| Compound | Space group | Functional | Result |
|---|---|---|---|
| rhombohedral AlGa6Zn8 | R-3, rhombohedral | r2SCAN | states at the Fermi level per eV per atom of its element (Zn 3d) 0.009; states at the Fermi level per eV per atom of its element (Ga 4s) 0.092; states at the Fermi level per eV per atom of its element (Ga 4p) 0.30; states at the Fermi level per eV per atom of its element (Al 3p) 0.43 |
| tetragonal AgBa3Sr4 | P4/mmm, tetragonal | r2SCAN | states at the Fermi level per eV per atom of its element (Ba 5d) 0.43; states at the Fermi level per eV per atom of its element (Sr 4d) 0.52; states at the Fermi level per eV per atom of its element (Ag 4d) 0.027 |
| rhombohedral BaPb3 | R-3m, rhombohedral | r2SCAN | states at the Fermi level per eV per atom of its element (Ba 5d) 0.42; states at the Fermi level per eV per atom of its element (Pb 6s) 0.045; states at the Fermi level per eV per atom of its element (Pb 6p) 0.45 |
| hexagonal Pd3Y7 | P63mc, hexagonal | r2SCAN | states at the Fermi level per eV per atom of its element (Y 4d) 1.24; states at the Fermi level per eV per atom of its element (Pd 4d) 0.15 |
| monoclinic As4HfNi3PdTiZr | Pm, monoclinic | r2SCAN | states at the Fermi level per eV per atom of its element (Hf 5d) 0.14; states at the Fermi level per eV per atom of its element (Zr 4d) 0.18; states at the Fermi level per eV per atom of its element (Ti 3d) 0.28; states at the Fermi level per eV per atom of its element (Ni 3d) 0.13; states at the Fermi level per eV per atom of its element (Pd 4d) 0.061; states at the Fermi level per eV per atom of its element (As 4s) 0.003 |
| tetragonal Cu3Sc5 | P4/mmm, tetragonal | r2SCAN | states at the Fermi level per eV per atom of its element (Sc 3d) 0.94; states at the Fermi level per eV per atom of its element (Cu 3d) 0.12 |
| YTaPd6 | P4/mmm | r2SCAN | states at the Fermi level per eV per atom of its element (Y 4d) 0.043; states at the Fermi level per eV per atom of its element (Ta 5d) 1.52; states at the Fermi level per eV per atom of its element (Pd 4d) 0.11 |
| monoclinic GaIrNi3 | P21/c, monoclinic | r2SCAN | states at the Fermi level per eV per atom of its element (Ni 3d) 0.84; states at the Fermi level per eV per atom of its element (Ir 5d) 0.94; states at the Fermi level per eV per atom of its element (Ga 4s) 0.061; states at the Fermi level per eV per atom of its element (Ga 4p) 0.18 |
| orthorhombic Ni4Sc5Si6 | Immm, orthorhombic | r2SCAN | states at the Fermi level per eV per atom of its element (Sc 3d) 0.43; states at the Fermi level per eV per atom of its element (Ni 3d) 0.22; states at the Fermi level per eV per atom of its element (Si 3p) 0.11 |
| orthorhombic AsCoTa | Pnma, orthorhombic | r2SCAN | states at the Fermi level per eV per atom of its element (Ta 5d) 0.54; states at the Fermi level per eV per atom of its element (Co 3d) 0.53; states at the Fermi level per eV per atom of its element (As 4s) 0.009; states at the Fermi level per eV per atom of its element (As 4p) 0.068 |
| CaAu2Ga2 | I4/mmm | r2SCAN | states at the Fermi level per eV per atom of its element (Ca 3d) 0.40; states at the Fermi level per eV per atom of its element (Au 5d) 0.12; states at the Fermi level per eV per atom of its element (Ga 4s) 0.061; states at the Fermi level per eV per atom of its element (Ga 4p) 0.52 |
| monoclinic AgBa4Pd2 | Cm, monoclinic | r2SCAN | states at the Fermi level per eV per atom of its element (Ba 5d) 0.56; states at the Fermi level per eV per atom of its element (Pd 4d) 0.061; states at the Fermi level per eV per atom of its element (Ag 4d) 0.014 |
| orthorhombic CrGa5Ru6 | Cmmm, orthorhombic | r2SCAN | states at the Fermi level per eV per atom of its element (Cr 3d) 0.82; states at the Fermi level per eV per atom of its element (Ru 4d) 1.20; states at the Fermi level per eV per atom of its element (Ga 4s) 0.021; states at the Fermi level per eV per atom of its element (Ga 4p) 0.15 |
| hexagonal Ag3CaIn2 | P63/mmc, hexagonal | r2SCAN | states at the Fermi level per eV per atom of its element (Ca 3d) 0.54; states at the Fermi level per eV per atom of its element (Ag 4d) 0.054; states at the Fermi level per eV per atom of its element (In 5s) 0.076; states at the Fermi level per eV per atom of its element (In 5p) 0.57 |
| hexagonal Mn2Si | P63/mmc, hexagonal | r2SCAN | states at the Fermi level per eV per atom of its element (Mn 3d) 0.37; states at the Fermi level per eV per atom of its element (Si 3p) 0.18 |
| monoclinic IrPtSb4 | P21/c, monoclinic | r2SCAN | states at the Fermi level per eV per atom of its element (Ir 5d) 0.44; states at the Fermi level per eV per atom of its element (Pt 5d) 0.11; states at the Fermi level per eV per atom of its element (Sb 5s) 0.029; states at the Fermi level per eV per atom of its element (Sb 5p) 0.63 |
| LaFe9Ge4 | I4/mcm | r2SCAN | states at the Fermi level per eV per atom of its element (La 5d) 0.61; states at the Fermi level per eV per atom of its element (La 4f) 0.11; states at the Fermi level per eV per atom of its element (Fe 3d) 0.66; states at the Fermi level per eV per atom of its element (Ge 4s) 0.027; states at the Fermi level per eV per atom of its element (Ge 4p) 0.29 |
| tetragonal As2Ca2Pd5 | P4/mmm, tetragonal | r2SCAN | states at the Fermi level per eV per atom of its element (Ca 3d) 0.18; states at the Fermi level per eV per atom of its element (Pd 4d) 0.27; states at the Fermi level per eV per atom of its element (As 4s) 0.021; states at the Fermi level per eV per atom of its element (As 4p) 0.42 |
| ZrRuRhAl | F-43m | r2SCAN | states at the Fermi level per eV per atom of its element (Zr 4d) 0.027; states at the Fermi level per eV per atom of its element (Ru 4d) 0.074; states at the Fermi level per eV per atom of its element (Rh 4d) 0.058; states at the Fermi level per eV per atom of its element (Al 3p) 0.018 |
| cubic CoNiScSn | F-43m, cubic | r2SCAN | states at the Fermi level per eV per atom of its element (Sc 3d) 0.34; states at the Fermi level per eV per atom of its element (Co 3d) 0.091; states at the Fermi level per eV per atom of its element (Ni 3d) 0.23; states at the Fermi level per eV per atom of its element (Sn 5s) 0.009; states at the Fermi level per eV per atom of its element (Sn 5p) 0.12 |
| orthorhombic Ca2IrZn2 | Immm, orthorhombic | r2SCAN | states at the Fermi level per eV per atom of its element (Ca 3d) 0.36; states at the Fermi level per eV per atom of its element (Ir 5d) 0.35; states at the Fermi level per eV per atom of its element (Zn 3d) 0.012 |
| monoclinic NiP2Sr2 | C2/m, monoclinic | r2SCAN | states at the Fermi level per eV per atom of its element (Sr 4d) 0.19; states at the Fermi level per eV per atom of its element (Ni 3d) 0.87; states at the Fermi level per eV per atom of its element (P 3p) 0.34 |
| hexagonal Ge3In6La7Rh5 | P-6, hexagonal | r2SCAN | states at the Fermi level per eV per atom of its element (Ge 4p) 0.61 |
| Ca2GaBiAs | P21/m | r2SCAN+rVV10 | states at the Fermi level per eV per atom of its element (As 4p) 0.24 |
| La2Sc4Ge3O2 | I4/mmm | r2SCAN | states at the Fermi level per eV per atom of its element (La 5d) 0.37; states at the Fermi level per eV per atom of its element (La 4f) 0.065; states at the Fermi level per eV per atom of its element (Sc 3d) 0.50; states at the Fermi level per eV per atom of its element (Ge 4s) 0.004; states at the Fermi level per eV per atom of its element (Ge 4p) 0.13; states at the Fermi level per eV per atom of its element (O 2p) 0.024 |
| FrNbTe3 | P63mc | r2SCAN+rVV10 | states at the Fermi level per eV per atom of its element (Nb 4d) 0.15; states at the Fermi level per eV per atom of its element (Te 5s) 0.002; states at the Fermi level per eV per atom of its element (Te 5p) 0.34 |
| Hf2Co | Fd-3m | r2SCAN | states at the Fermi level per eV per atom of its element (Hf 5d) 0.64; states at the Fermi level per eV per atom of its element (Co 3d) 0.66 |
| MgSc3S4 | I4/mmm | r2SCAN | states at the Fermi level per eV per atom of its element (Sc 3d) 0.79; states at the Fermi level per eV per atom of its element (S 3p) 0.043 |
| V6O13 | C2/m | r2SCAN+U | states at the Fermi level per eV per atom of its element (V 3d) 0.24; states at the Fermi level per eV per atom of its element (O 2p) 0.035 |
| tetragonal Al2MnPdPt2Ti2 | P-4m2, tetragonal | r2SCAN | states at the Fermi level per eV per atom of its element (Ti 3d) 0.84; states at the Fermi level per eV per atom of its element (Mn 3d) 0.94; states at the Fermi level per eV per atom of its element (Pd 4d) 0.21; states at the Fermi level per eV per atom of its element (Pt 5d) 0.24; states at the Fermi level per eV per atom of its element (Al 3p) 0.22 |
| tetragonal MgSr2Zn2 | P4/mbm, tetragonal | r2SCAN | states at the Fermi level per eV per atom of its element (Sr 4d) 1.16; states at the Fermi level per eV per atom of its element (Zn 3d) 0.006 |
| orthorhombic Al6Fe5Rh | Cmmm, orthorhombic | r2SCAN | states at the Fermi level per eV per atom of its element (Fe 3d) 0.45; states at the Fermi level per eV per atom of its element (Rh 4d) 0.17; states at the Fermi level per eV per atom of its element (Al 3p) 0.099 |